cubic IrSn₂ [Fm-3m], Cr atom occupying a Sn lattice site (Cr_Sn), on 1 of 16 sublattice sites by BEEF-vdW => DOS within ~0.4 eV of EF 0.463 states/eV per atom, degree of spin polarisation around EF 5.31 %, total spin moment per cell 2.566 Bohr magnetons, largest atomic spin magnetic moment 3.093 Bohr magnetons
In4GaP2As3 [C2] by PET-MAD-S 1.6 (machine-learned potential) (remark: without LO-TO splitting) => ω_max(Γ) 332 1/cm
tetragonal Mg₄LaIr₂(100) surface [P4₂/mnm], 8.4 Å slab by LDA (remark: doubtful: it includes the strain energy of another functional's geometry) => surface energy 1.4 J m⁻²
rhombohedral Mg₅Y [R32] by PBEsol => heat of formation 0.0 eV per atom